DFT results

intermetallic Sc2Hf2Zr3 (C2/m) | r2SCAN meta-GGA | field gradient Vzz (Sc) -1.10 ×10²¹ V/m² | field gradient's asymmetry (Sc) 0.53 | quadrupole coupling size (Sc) 5.85 MHz | highest NQR line (Sc) 1.22 MHz | field gradient Vzz (Hf) 15.0 ×10²¹ V/m² | field gradient's asymmetry (Hf) 0.83
FeRh2B (Pnma) | r2SCAN meta-GGA | field gradient Vzz (Fe) -1.31 ×10²¹ V/m² | field gradient's asymmetry (Fe) 0.12 | field gradient Vzz (Rh) -2.25 ×10²¹ V/m² | field gradient's asymmetry (Rh) 0.80 | field gradient Vzz (B) 0.21 ×10²¹ V/m² | field gradient's asymmetry (B) 0.91
sodium uranium plutonium sulfide (Na2UPu2S6) (C2/m) | r²SCAN+rVV10 | field gradient Vzz (Na) -0.123 ×10²¹ V/m² | field gradient's asymmetry (Na) 0.24 | quadrupole coupling size (Na) 0.310 MHz | highest NQR line (Na) 0.156 MHz
thallium titanium tungsten oxide (Tl2TiW3O12) (C2) | r2SCAN meta-GGA | field gradient Vzz (Tl) -12.3 ×10²¹ V/m² | field gradient's asymmetry (Tl) 0.85 | field gradient Vzz (Ti) -1.11 ×10²¹ V/m² | field gradient's asymmetry (Ti) 1 | quadrupole coupling size (Ti) 6.63 MHz | highest NQR line (Ti) 1.27 MHz
erbium nickel boride (Er3Ni13B2) (P6/mmm) | r2SCAN meta-GGA | field gradient Vzz (B) -0.67 ×10²¹ V/m² | field gradient's asymmetry (B) 0.00 | quadrupole coupling size (B) 0.655 MHz | highest NQR line (B) 0.328 MHz
lithium yttrium plutonium selenide (Li4Y3PuSe8) (R-3m) | r2SCAN meta-GGA | field gradient Vzz (Y) 0.73 ×10²¹ V/m² | field gradient's asymmetry (Y) 0.19
Ti3NiAl3Si2 (P-62m) | r2SCAN meta-GGA | field gradient Vzz (Si) -1.39 ×10²¹ V/m² | field gradient's asymmetry (Si) 0.00
strontium palladium silicide (SrPd6Si6) (Ibam) | r2SCAN meta-GGA | field gradient Vzz (Sr) 3.38 ×10²¹ V/m² | field gradient's asymmetry (Sr) 0.71 | quadrupole coupling size (Sr) 24.9 MHz | highest NQR line (Sr) 3.98 MHz
rubidium rhodium fluoride (Rb2RhF6) (P-3m1) | r2SCAN meta-GGA | field gradient Vzz (F) 16.6 ×10²¹ V/m² | field gradient's asymmetry (F) 0.21
intermetallic InGa2Al (P4/mmm) | r2SCAN meta-GGA | field gradient Vzz (In) 5.15 ×10²¹ V/m² | field gradient's asymmetry (In) 0.00 | quadrupole coupling size (In) 96.1 MHz | highest NQR line (In) 16.0 MHz | field gradient Vzz (Ga) -0.47 ×10²¹ V/m² | field gradient's asymmetry (Ga) 0.00
RbTlSO4 (Cmcm) | r2SCAN meta-GGA | field gradient Vzz (Rb) 2.71 ×10²¹ V/m² | field gradient's asymmetry (Rb) 0.09 | quadrupole coupling size (Rb) 8.73 MHz | highest NQR line (Rb) 4.37 MHz | field gradient Vzz (Tl) 2.45 ×10²¹ V/m² | field gradient's asymmetry (Tl) 0.99
intermetallic Ti2Ir2GaAl (P-6m2) | r2SCAN meta-GGA | field gradient Vzz (Ti) -0.65 ×10²¹ V/m² | field gradient's asymmetry (Ti) 0.01 | quadrupole coupling size (Ti) 3.87 MHz | highest NQR line (Ti) 0.829 MHz | field gradient Vzz (Ga) 6.57 ×10²¹ V/m² | field gradient's asymmetry (Ga) 0.00
cesium germanide (CsGe) (I41/acd) | r2SCAN meta-GGA | field gradient Vzz (Ge) -2.10 ×10²¹ V/m² | field gradient's asymmetry (Ge) 0.37 | quadrupole coupling size (Ge) 9.95 MHz | highest NQR line (Ge) 1.64 MHz
palladium thallium telluride (Pd5TlTe) (P4/mmm) | r2SCAN meta-GGA | field gradient Vzz (Tl) -1.90 ×10²¹ V/m² | field gradient's asymmetry (Tl) 0.00 | field gradient Vzz (Te) 5.10 ×10²¹ V/m² | field gradient's asymmetry (Te) 0.00
C18H10S2 (P21/c) | r²SCAN+rVV10 | field gradient Vzz (S) 16.8 ×10²¹ V/m² | field gradient's asymmetry (S) 0.62 | quadrupole coupling size (S) 28.2 MHz | highest NQR line (S) 15.0 MHz
ZnTiSb(PO4)3 (R3c) | r2SCAN meta-GGA | field gradient Vzz (Zn) -2.76 ×10²¹ V/m² | field gradient's asymmetry (Zn) 0.00 | quadrupole coupling size (Zn) 8.13 MHz | highest NQR line (Zn) 2.44 MHz | field gradient Vzz (Ti) 1.08 ×10²¹ V/m² | field gradient's asymmetry (Ti) 0.00
intermetallic CaAg2 (Cmcm) | r2SCAN meta-GGA | field gradient Vzz (Ca) -0.97 ×10²¹ V/m² | field gradient's asymmetry (Ca) 0.26 | quadrupole coupling size (Ca) 0.959 MHz | highest NQR line (Ca) 0.204 MHz
platinum zinc phosphide (Pt5ZnP) (P4/mmm) | r2SCAN meta-GGA | field gradient Vzz (Zn) 0.34 ×10²¹ V/m² | field gradient's asymmetry (Zn) 0.00 | quadrupole coupling size (Zn) 1.00 MHz | highest NQR line (Zn) 0.300 MHz | field gradient Vzz (P) 1.41 ×10²¹ V/m² | field gradient's asymmetry (P) 0.00
CaNiFeO(PO4)2 (Pnma) | r²SCAN+U | field gradient Vzz (Ca) -2.55 ×10²¹ V/m² | field gradient's asymmetry (Ca) 0.72 | quadrupole coupling size (Ca) 2.51 MHz | highest NQR line (Ca) 0.509 MHz | field gradient Vzz (Ni) -3.85 ×10²¹ V/m² | field gradient's asymmetry (Ni) 0.37
PbTh(AsO4)2 (C2/m) | r2SCAN meta-GGA | field gradient Vzz (Pb) -18.5 ×10²¹ V/m² | field gradient's asymmetry (Pb) 0.44 | field gradient Vzz (Th) -52.7 ×10²¹ V/m² | field gradient's asymmetry (Th) 0.34 | quadrupole coupling size (Th) 3960 MHz | highest NQR line (Th) 1162 MHz
barium tantalum sulfide (BaTaS3) (Pm-3m) | r2SCAN meta-GGA | field gradient Vzz (Ba) 0.00 ×10²¹ V/m² | field gradient Vzz (Ta) 0.00 ×10²¹ V/m² | field gradient Vzz (S) 2.91 ×10²¹ V/m² | field gradient's asymmetry (S) 0.00 | quadrupole coupling size (S) 4.88 MHz | highest NQR line (S) 2.44 MHz
PdP2 (Pa-3) | r2SCAN meta-GGA | field gradient Vzz (P) 2.10 ×10²¹ V/m² | field gradient's asymmetry (P) 0.00
intermetallic Hf3NiAu2Al3 (P-62m) | r2SCAN meta-GGA | field gradient Vzz (Hf) -13.9 ×10²¹ V/m² | field gradient's asymmetry (Hf) 0.87 | quadrupole coupling size (Hf) 1135 MHz | highest NQR line (Hf) 223 MHz | field gradient Vzz (Ni) -2.02 ×10²¹ V/m² | field gradient's asymmetry (Ni) 0.00
intermetallic Y8SnBi5 (I-4) | r²SCAN+rVV10 | field gradient Vzz (Sn) 5.38 ×10²¹ V/m² | field gradient's asymmetry (Sn) 0.00